Calculated properties

Crystal & Space group & System & Method & Result \\
\hline
monoclinic Ca₃Au₉Sn₂ & C2/m, no. 12 & point defect Heᵢ[0], 28-atom cell, from the pure elements & PBEsol & formation energy 1.10 eV \\
HgTeSe2 & C2/m & sheet, 5 layers & HSEsol & computed energy band gap 1.06 eV \\
stannite Cu₂CdSiTe₄ & - & point defect Se_Cu, 1 in 8 & r²SCAN & computed widest DOS gap near the Fermi level EF 0.309 eV; computed energy of the lowest unoccupied state relative to the highest occupied state 0.153 eV \\
wurtzite ZnS & P63mc & Sb substituting for Zn, 25% Sb & HSE06 & computed energy of the lowest unoccupied state relative to the highest occupied state 0.000 eV \\